Computed values

Formula	Case	Method	Remark	Result
gaseous SiMe3(NH2)⁺	doublet, cation of: aminotrimethylsilane	ωB97X-D3(BJ)	-	zero-point energy correction 3.699 eV
gaseous AlMe2(PH3)⁺	singlet, cation of: dimethyl(phosphine)aluminium	ωB97X-D3(BJ)	-	zero-point energy correction 2.697 eV
gaseous SiCl2(NHMe2)⁺	doublet, cation of: dichloro(dimethylamine)silicon	ωB97X-D3(BJ)	-	zero-point energy correction 2.756 eV
gaseous AlOF	name: fluorooxoaluminium	ωB97X-D3(BJ)	-	zero-point energy correction 0.148 eV
gaseous TiO(OH)⁻	triplet, anion of: hydroxooxotitanium	ωB97X-D3(BJ)	a ground state's spin is unsure	zero-point energy correction 0.395 eV
gaseous GeMeF	name: fluoro(methyl)germanium	ωB97X-D3(BJ)	-	zero-point energy correction 1.011 eV; lowest vibrational frequency in the harmonic approximation 76 cm-1; highest vibrational frequency in the harmonic approximation 3151 cm-1
gaseous SiCpF⁺	doublet, cation of: (cyclopentadienyl)fluorosilicon	ωB97X-D3(BJ)	-	zero-point energy correction 2.400 eV
gaseous SnEt2Cl⁺	singlet, cation of: chlorodiethyltin	ωB97X-D3(BJ)	-	zero-point energy correction 3.601 eV
gaseous BMe(OtBu)⁺	singlet, cation of: (tert-butoxo)(methyl)boron	ωB97X-D3(BJ)	-	zero-point energy correction 4.535 eV
gaseous TaBr⁻	quartet, anion of: tantalum monobromide	ωB97X-D3(BJ)	-	zero-point energy correction 0.012 eV; vibrational frequency (harmonic) 188 cm-1
gaseous BCl(NH3)	name: amminechloroboron	ωB97X-D3(BJ)	-	zero-point energy correction 1.127 eV; lowest vibrational frequency in the harmonic approximation 70 cm-1; highest vibrational frequency in the harmonic approximation 3588 cm-1
gaseous AgCl⁺	doublet, cation of: silver monochloride	ωB97X-D3(BJ)	-	zero-point energy correction 0.012 eV; vibrational frequency (harmonic) 187 cm-1
gaseous Si(NH2)⁺	singlet, cation of: amidosilicon	ωB97X-D3(BJ)	-	zero-point energy correction 0.672 eV
gaseous InCl2(NEtMe)⁺	doublet, cation of: dichloro(ethylmethylamido)indium	ωB97X-D3(BJ)	the ion is at best metastable	zero-point energy correction 3.027 eV
gaseous TaCl(OEt)⁻	triplet, anion of: chloro(ethoxo)tantalum	ωB97X-D3(BJ)	a ground state's spin is unsure	zero-point energy correction 1.927 eV
gaseous ZnCl2(NHMe2)	name: dichloro(dimethylamine)zinc	ωB97X-D3(BJ)	-	zero-point energy correction 2.678 eV
gaseous Mg(vinyl)Cl⁺	doublet, cation of: chloro(vinyl)magnesium	ωB97X-D3(BJ)	-	zero-point energy correction 1.093 eV; lowest vibrational frequency in the harmonic approximation 46 cm-1; highest vibrational frequency in the harmonic approximation 3173 cm-1
gaseous SnF2Br2⁻	doublet, anion of: dibromodifluorotin	ωB97X-D3(BJ)	-	zero-point energy correction 0.126 eV; lowest vibrational frequency in the harmonic approximation 44 cm-1; highest vibrational frequency in the harmonic approximation 563 cm-1
gaseous PdBr2⁺	doublet, rearranged, cation of: palladium dibromide	ωB97X-D3(BJ)	-	zero-point energy correction 0.035 eV
gaseous SiH3(iBu)⁺	doublet, cation of: isobutylsilane	ωB97X-D3(BJ)	-	zero-point energy correction 3.919 eV
gaseous Sc(NCO)3⁺	doublet, cation of: tris(isocyanato)scandium	ωB97X-D3(BJ)	-	zero-point energy correction 1.061 eV
gaseous TaS⁻	triplet, anion of: tantalum monosulfide	ωB97X-D3(BJ)	-	zero-point energy correction 0.031 eV; vibrational frequency (harmonic) 499 cm-1
gaseous InCpCl2⁺	doublet, rearranged, cation of: dichloro(cyclopentadienyl)indium	ωB97X-D3(BJ)	-	zero-point energy correction 2.311 eV
gaseous AsHF2	name: difluoroarsine	ωB97X-D3(BJ)	-	zero-point energy correction 0.345 eV